When CeTh7O16 (R-3m) is calculated with r2SCAN, the shear modulus is 92 GPa and the Young's modulus is 238 GPa.
We ran r2SCAN on K2Au3Te3 (P-62m) and found that its shear modulus is 10 GPa and its Young's modulus is 27 GPa.